DFT results

## V-phase AlSc2Si2(1 0 0) slab, another cut of the same face
r²SCAN results
surface energy γ: 1.4 J m⁻²

## Ir3Ho5(0001) slab [P6_3/mcm, hexagonal], another cut of the same face
r²SCAN results
surface energy γ: 1.1 J m⁻²